* Ca2Ag2BiSb (space group Pmc21): r²SCAN+D3(BJ)-ATM formation energy referenced to the Pnma phases of CaAgSb and CaAgBi 1.711 meV atom⁻¹